## amorphous WO3 with 4.1 OH per nm² (a model of tungsten's native oxide), carrying the product of Mo(C6H6)2 → Mo(C6H6)* + C6H6, reaction Mo(C6H6)* + H2 → MoH(C6H6)* + H* (with that H on an atom that held the fragment), slab cell with a surface area of 1.46 nm²
r2SCAN+rVV10 results
remark: its electronic state is in doubt; one patch of a glass that a learned potential made; the precursor's own reaction is doubtful
Bader charge of the reacting O atom at the transition state: -1.19 e
Bader charge of the reacting Mo atom at the transition state: 1.56 e

## a-SiO₂ with an OH site density of 4.1 sites/nm², reaction O-H* + HfCl4 → O-HfCl3* + HCl at a full inhibitor layer of (dimethylamino)dimethyl(3,3,3-trifluoropropyl)silane (bound by SiMe2(C2H4CF3)(NMe2) + H* → SiC5H10F3* + C2H7N; 2.1 per nm²), less one molecule per cell,, slab cell with a surface area of 1.45 nm²
r2SCAN+rVV10 results
remark: one patch of a glass that a learned potential made; the slab has a lower form
Bader charge of the reacting O atom at the transition state: -1.47 e
Bader charge of the reacting H atom at the transition state: 0.48 e
Bader charge of the reacting Hf atom at the transition state: 2.48 e
Bader charge of the reacting Cl atom at the transition state: -0.52 e